Simulation summary

Task: estimate the r²SCAN on r²SCAN+rVV10 geometries result for intact adsorbed SiH2I2 on Ir(111) slab with a p(2×2) array of O adatoms in threefold fcc positions (¼ monolayer) (coverage 0.98 per nm²) (remark: at best metastable, as a reacted form is lower).
Answer: Φ_(surface+adsorbate) 6.08 eV

Task: estimate the r²SCAN on r²SCAN+rVV10 geometries result for reacted SiH2Cl2 (split into ClHSi (on O and Ru), H (on Ru) and Cl (on Ru)) on Ru(0001), with a quarter layer of O in hcp hollows (2×2) (coverage 0.99 per nm²) (remark: other products may be lower).
Answer: Φ_(surface+adsorbate) 5.15 eV

Q: What does r²SCAN on r²SCAN+rVV10 geometries give for reacted BuSH (split into C4H9S (on Mo) and H (on Mo)) on bare (110)-oriented molybdenum surface (coverage 0.89 per nm²) (remark: other products may be lower)?
A: The Φ_(surface+adsorbate) is 3.88 eV.

Q: What does r²SCAN on r²SCAN+rVV10 geometries give for reacted SiCl4 (split into ClSi (on W) and 3 × Cl (on W)) on bare W(110) (coverage 0.88 per nm²) (remark: other products may be lower)?
A: The Φ_(surface+adsorbate) is 4.71 eV.